Computed values

crystal, symmetry, system, method, adsorption energy of whole H2S in r2SCAN [eV]
niobium palladium telluride NbPd3Te, "Pmmn, #59", (001) surface, r2SCAN, -0.10
yttrium nickel phosphide YNi4P4, "P4/mmm, #123", (001) surface, r2SCAN, -0.12
lithium nickel germanide LiNiGe, "P63/mmc, #194", (0001) surface, r2SCAN, -0.45
Pd3AsS5(001), "P212121, #19", -, r2SCAN, -0.18
CaF2-type nickel disilicide(111), -, -, r2SCAN, -0.10
Pd30Rh6Te23, P1, (001) surface, r2SCAN, -0.55
intermetallic MnPd8Cu2(51-1), "C2/m, #12", -, r2SCAN, -0.83
intermetallic NiPb(001), "P4/nmm, #129", -, r2SCAN, -0.11
intermetallic Mg5Pd6Bi(001), "P4/mmm, #123", -, r2SCAN, -0.18